Calculated properties

formula	system	functional	remark	migration barrier along the easiest direction, referenced to bulk [eV]	migration barrier in the easiest direction minus the bulk's, plus the segregation energy [eV]
diffusion of the pair of substitutional Cl and a vacancy on Cu sites along the (112)[1-10] symmetric tilt grain boundary in θ-CuAl2	-	r²SCAN	not checked against measurements; a path might leave an antisite behind; the defect's lowest form includes an antisite, and might come apart; a lower path may exist	1.18	-0.14
(131) twin-boundary diffusion of interstitial F in C54 TiSi<sub>2</sub>	taking a as the shortest and c as the longest cell axis	r²SCAN	not checked against measurements; some host atoms leave their sites in the lowest form	0.73	-0.28
diffusion of the pair of substitutional Ti and a vacancy on Al sites along the Σ3 (112)[1-10] symmetric tilt grain boundary in L12 Al3Sc	-	r²SCAN	not checked against measurements; not relaxed in its magnetic state	1.15	-0.31